An In atom (neighbours O at 2.09, 2.09, 2.14, 2.19 and 2.27 Å; nearest metal Zn at 2.90 Å; 4.08 Å from the defect) at an O vacancy holding one H (charge 0; as H on metal; the missing O was bonded to 2 In and 1 Ga; nearest metals Ga at 1.7 Å, In at 1.9 Å, Ga at 3.3 Å, In at 3.4 Å and Zn at 3.7 Å) in a-InGaZnO$_{4}$ (low density, 4.75 g/cc) was studied in r2SCAN (remark: not checked against measurements; a learned potential made the glass; this method's Ga and In couplings were 30 to 70% too small in two measured radicals; the isotropic part lacks core polarization; this form is never the stable one in HSE06), where its Fermi contact term for ¹¹⁵In equals 246 MHz, its smallest-magnitude principal value of the ¹¹⁵In hyperfine tensor equals 239 MHz, its middle eigenvalue of the In-115 hyperfine matrix (ordered by magnitude) equals 240 MHz and its ¹¹⁵In hyperfine coupling tensor principal component (largest in magnitude) equals 259 MHz. the gas-phase reaction GeH3(iPr) → GeH3 + iPr was studied in a collision-limit estimate on PBE0-D3(BJ) (remark: not checked against measurements), where its log10 k$_{∞}$ (s⁻¹), upper bound, 200 °C equals -12.4, its log10 k$_{∞}$ (s⁻¹), upper bound, 300 °C equals -6.9 and its log10 k$_{∞}$ (s⁻¹), upper bound, 400 °C equals -3.1. Within r²SCAN+rVV10, the reaction Si-O + CH3OH → Si-OCH3 + H-O of one molecule with one Si-O bond in a-SiO$_{2}$ (at a typical Si–O–Si linkage of 158°, breaking bond 1.61 Å, target Si bonded to 4 O, leaving O to 2 Si) (remark: barely checked against measurements; a learned potential made the glass; probably about 0.2 eV too low, to judge by coupled cluster on molecules) is found to have a transition-state energy relative to the gas-phase molecule and pristine glass of 1.29 eV and a barrier height from the molecule's lowest-energy configuration adjacent to the bond of 1.62 eV. the reaction Mo((CH3)3CN)(N(CH3)2)2* → Mo(N(CH3)2)2* + (CH3)3CN* on Mo(110) was studied in rev-vdW-DF2 (remark: this method puts whole depositions too far uphill), where its reaction energy for separately adsorbed reactants and products equals -1.06 eV. The Ag$_\text{Zr}$ defect in monoclinic ZrO$_{2}$ (space group P2$_{1}$/c) (lowest-energy configuration for each charge state) was studied in HSE06 (remark: not checked against measurements), where its E$_{f}$(strained) − E$_{f}$(unstrained) for q = -1 at E$_{F}$ = E$_{VBM}$, hydrostatic ΔV/V$_{0}$ = -1.5% equals 51 meV, its E$_{f}$(strained) − E$_{f}$(unstrained) for q = -1 at E$_{F}$ = E$_{VBM}$, hydrostatic ΔV/V$_{0}$ = +1.5% equals -65 meV, its change in defect formation energy at -2% biaxial strain in the (001) plane for charge state -1, with the Fermi level at the VBM equals 356 meV, its change in defect formation energy at +2% biaxial strain in the (001) plane for charge state -1, with the Fermi level at the VBM equals -259 meV, its ΔE$_{f}$ (q = -1, E$_{F}$ = E$_{VBM}$) at -1% strain under uniaxial stress along [100] equals 14 meV and its ΔE$_{f}$ (q = -1, E$_{F}$ = E$_{VBM}$) at +1% strain under uniaxial stress along [100] equals -26 meV. an adsorbed manganese cluster of 4 atoms on the clean Ti-terminated TiN(111) surface (unreacted with the surface) was studied in PBEsol (remark: the same calculation in r2SCAN+rVV10 missed its lab check; the slab's magnetism may be an artefact), where its energy of the heaped or upright form less the flat-lying form equals 1.33 eV. Within r²SCAN+rVV10, wurtzite-phase Al$_{0.75}$Sc$_{0.25}$N in which 4.17% of the anions are replaced by carbon and 4.17% by oxygen (0 GPa, Al$_{36}$Sc$_{12}$C$_{2}$N$_{44}$O$_{2}$ quasirandom supercell, single configuration) is found to have an average Bader charge of Al of 2.49 e, an average Bader charge of Sc of 1.89 e, an average Bader charge of N of -2.36 e, an average Bader charge of O of -1.63 e and an average Bader charge of C of -2.72 e. The reaction Si-O + HBr → Si-Br + H-O of one molecule with one Si-O bond in amorphous Si2N2O (at one 1.6 Å bond picked as typical, with the attacked Si bonded to 3 O and 1 N, and the leaving O to 2 Si at an angle of 145° to the bond) was studied in PBE0-D3(BJ) on r²SCAN+rVV10 geometries (remark: a learned potential made the glass), where its calculated gamma-point energy gap of the simulation cell before exposure to the molecule equals 4.96 eV and its calculated E$_{g}$(Γ) of the cell in the reactant complex equals 4.91 eV.